VTaSi6C8 (Pm), -1.5% uniaxial strain along [100] / DFT-r2SCAN / first-shell Ta bond distance (max.): 2.103 Å / avg. transverse strain εT: 0.273 %
GaNiTa (Cmcm), -2% biaxial strain in the (010) plane / DFT-r2SCAN / first-shell Ta bond distance (max.): 2.937 Å / strain perpendicular to the (010) plane: 2.792 %
Ta12RhAuSb2 (Pmm2) / DFT-r2SCAN / first-shell Ta bond distance (max.): 3.240 Å
TaLaN2O (Fmmm), +0.75% biaxial strain in the (001) plane / DFT-HSE06 / first-shell Ta bond distance (max.): 2.070 Å / strain perpendicular to the (001) plane: -0.416 %
Al5Cu6Ta (Cmmm), +0.8% biaxial strain in the (001) plane / DFT-r2SCAN / first-shell Ta bond distance (max.): 3.108 Å / strain perpendicular to the (001) plane: -1.256 %